Calculated properties

According to r2SCAN meta-GGA, the hydrogen-vacancy pair (Hᵢ–Va_Si) in α-quartz SiO₂ (P3₂21, no. 154) (charge -1, C1 symmetry, atom: the defect's O, with 1 O and 1 Si as neighbours) (remark: may depend on the cell's size and k-points) has an angle between the adjacent O–O and O–Si bonds of 123 deg.